Computed values

atomic N on the Al-terminated θ-CuAl2(001) surface (weakest-bound N at 9.6 atoms/nm² (7/cell), most stable site, others still adsorbed) was studied in rev-vdW-DF2 (remark: the layer reconstructs the surface, and other reconstructions may be lower; metastable, as a structure with another adatom moved lies lower), where its lowest of the three vibrational frequencies of N (host atoms fixed) equals 389 cm-1, its vibrational wavenumber of N in the frozen host (intermediate mode of three) equals 453 cm-1 and its highest of three vibrational eigenfrequencies with only the N atom free to move equals 626 cm-1. the transition state for diffusion of N into the stepped Ir(211) surface (1.4 × 10¹⁴ N atoms/cm², between the preferred subsurface site in the top 2.15 Å and the preferred site 2.15–4.3 Å deep) was studied in rev-vdW-DF2, where its lower transverse-mode frequency of nitrogen in the rigid-lattice approximation equals 679 cm-1 and its ν_⊥(N) (higher of two modes perpendicular to the path, fixed host) equals 836 cm-1. Within rev-vdW-DF2, N absorbed interstitially just under the (110) surface of Ta (1.6 N atoms/nm², lowest-energy site within 2.15 Å below the surface) is found to have a lowest of the three vibrational frequencies of N (host atoms fixed) of 472 cm-1, a vibrational wavenumber of N in the frozen host (intermediate mode of three) of 494 cm-1 and a highest of three vibrational eigenfrequencies with only the N atom free to move of 720 cm-1. the transition-state structure for N diffusing into the Mo(111) slab (1.9 × 10¹⁴ N atoms/cm², between the preferred subsurface site in the top 2.15 Å and the preferred site 2.15–4.3 Å deep) was studied in rev-vdW-DF2, where its lower transverse-mode frequency of nitrogen in the rigid-lattice approximation equals 582 cm-1 and its ν_⊥(N) (higher of two modes perpendicular to the path, fixed host) equals 688 cm-1. N_ad on the (111) face of Al (N at 2.0 at./nm², strongest binding site) was studied in rev-vdW-DF2, where its lowest of the three vibrational frequencies of N (host atoms fixed) equals 320 cm-1, its vibrational wavenumber of N in the frozen host (intermediate mode of three) equals 600 cm-1 and its highest of three vibrational eigenfrequencies with only the N atom free to move equals 608 cm-1. N_ad on the (111) face of Pt (weakest-bound N at 4.2 atoms/nm² (2/cell), most stable site, others still adsorbed) was studied in rev-vdW-DF2 (remark: metastable, as a structure with two adatoms bonded lies lower), where its lowest of the three vibrational frequencies of N (host atoms fixed) equals 464 cm-1, its vibrational wavenumber of N in the frozen host (intermediate mode of three) equals 466 cm-1 and its highest of three vibrational eigenfrequencies with only the N atom free to move equals 517 cm-1. one additional N atom incorporated in an amorphous TiSi matrix (in one cell, at the most stable site, with nearby atoms Si 1.85, Ti 2.08, Ti 2.09, Ti 2.10, Ti 2.14, Ti 2.16 Å away) was studied in r²SCAN (remark: a learned potential made the glass), where its lowest of the three N vibrational frequencies with host atoms fixed equals 489 cm-1, its frequency of the second-lowest of the three nitrogen vibrational modes with the host held fixed equals 509 cm-1 and its vibration frequency of the stiffest of the three nitrogen modes in a static host equals 557 cm-1. Within r²SCAN, an extra N atom in amorphous MoN (in one cell, at the highest saddle of the easiest endless path, with nearby atoms Mo 1.86, Mo 2.03, Mo 2.26 Å away) (remark: a learned potential made the glass; no mode is imaginary here, as the unstable one also moves the host) is found to have a lowest of the three N vibrational frequencies with host atoms fixed of 148 cm-1, a frequency of the second-lowest of the three nitrogen vibrational modes with the host held fixed of 480 cm-1 and a vibration frequency of the stiffest of the three nitrogen modes in a static host of 732 cm-1. subsurface interstitial N under the Ni/Si-terminated NiSi(111) surface (axes b < a < c, 1.3 N atoms/nm², most stable site up to 2.15 Å deep) was studied in rev-vdW-DF2, where its lowest of the three vibrational frequencies of N (host atoms fixed) equals 469 cm-1, its vibrational wavenumber of N in the frozen host (intermediate mode of three) equals 661 cm-1 and its highest of three vibrational eigenfrequencies with only the N atom free to move equals 702 cm-1. Within r²SCAN, one additional N atom incorporated in an amorphous Ta2N matrix (in one cell, at the most stable site, with nearby atoms Ta 2.14, Ta 2.14, Ta 2.15, Ta 2.19, Ta 2.20, Ta 2.48 Å away) (remark: a learned potential made the glass) is found to have a lowest of the three N vibrational frequencies with host atoms fixed of 477 cm-1, a frequency of the second-lowest of the three nitrogen vibrational modes with the host held fixed of 575 cm-1 and a vibration frequency of the stiffest of the three nitrogen modes in a static host of 584 cm-1. N at a subsurface interstitial site of the Al/Sc-terminated Al3Sc(111) surface (most favorable subsurface site in the 2.15–4.3 Å depth range for the most weakly adsorbed atom at a coverage of 4.6 N atoms per nm² (4 per supercell), the rest left on the surface) was studied in rev-vdW-DF2, where its lowest of the three vibrational frequencies of N (host atoms fixed) equals 402 cm-1, its vibrational wavenumber of N in the frozen host (intermediate mode of three) equals 415 cm-1 and its highest of three vibrational eigenfrequencies with only the N atom free to move equals 501 cm-1. Within rev-vdW-DF2, the transition-state structure for N diffusing into the Ru(0001) slab (the most weakly bound atom of an adsorbed layer of 5.2 N atoms/nm² (3 per cell), with the others left on the surface, between its most stable site up to 2.15 Å deep and that 2.15 to 4.3 Å deep) is found to have a lower transverse-mode frequency of nitrogen in the rigid-lattice approximation of 776 cm-1 and a ν_⊥(N) (higher of two modes perpendicular to the path, fixed host) of 783 cm-1. Within rev-vdW-DF2, the transition state for diffusion of N into the Rh(100) surface (1.7 N atoms/nm², between its most stable site up to 2.15 Å deep and that 2.15 to 4.3 Å deep) is found to have a lower transverse-mode frequency of nitrogen in the rigid-lattice approximation of 640 cm-1 and a ν_⊥(N) (higher of two modes perpendicular to the path, fixed host) of 746 cm-1. Within r²SCAN, one additional N atom incorporated in an amorphous WSi2 matrix (in one cell, at the most stable site, with nearby atoms Si 1.78, Si 1.80, Si 1.81, W 2.24 Å away) (remark: a learned potential made the glass) is found to have a lowest of the three N vibrational frequencies with host atoms fixed of 447 cm-1, a frequency of the second-lowest of the three nitrogen vibrational modes with the host held fixed of 620 cm-1 and a vibration frequency of the stiffest of the three nitrogen modes in a static host of 697 cm-1. subsurface interstitial N under the Si-terminated TaSi2(10-12) surface (1.0 N atoms/nm², most stable site up to 2.15 Å deep) was studied in rev-vdW-DF2, where its lowest of the three vibrational frequencies of N (host atoms fixed) equals 373 cm-1, its vibrational wavenumber of N in the frozen host (intermediate mode of three) equals 413 cm-1 and its highest of three vibrational eigenfrequencies with only the N atom free to move equals 737 cm-1. N adsorbed on Al-terminated Al3Ta(110) (N at 1.4 at./nm², strongest binding site) was studied in rev-vdW-DF2, where its lowest of the three vibrational frequencies of N (host atoms fixed) equals 425 cm-1, its vibrational wavenumber of N in the frozen host (intermediate mode of three) equals 467 cm-1 and its highest of three vibrational eigenfrequencies with only the N atom free to move equals 652 cm-1. subsurface interstitial N under the Si-terminated NiSi2(111) surface (2.0 N atoms/nm², most stable site 2.58 to 5.16 Å deep) was studied in rev-vdW-DF2 (remark: a whole plane shifted sideways, so it may depend on the slab's size), where its lowest of the three vibrational frequencies of N (host atoms fixed) equals 134 cm-1, its vibrational wavenumber of N in the frozen host (intermediate mode of three) equals 738 cm-1 and its highest of three vibrational eigenfrequencies with only the N atom free to move equals 873 cm-1. atomic N on the Si-terminated hexagonal MoSi2(10-11) surface (N at 1.4 at./nm², strongest binding site) was studied in rev-vdW-DF2, where its lowest of the three vibrational frequencies of N (host atoms fixed) equals 383 cm-1, its vibrational wavenumber of N in the frozen host (intermediate mode of three) equals 481 cm-1 and its highest of three vibrational eigenfrequencies with only the N atom free to move equals 660 cm-1. Within rev-vdW-DF2, the transition state for diffusion of N into the Si-terminated C54-TiSi2(111) surface (axes a < b < c, 1.5 N atoms/nm², between its most stable site up to 2.15 Å deep and that 2.15 to 4.3 Å deep) (remark: the clean surface is partly reconstructed) is found to have a lower transverse-mode frequency of nitrogen in the rigid-lattice approximation of 523 cm-1 and a ν_⊥(N) (higher of two modes perpendicular to the path, fixed host) of 673 cm-1.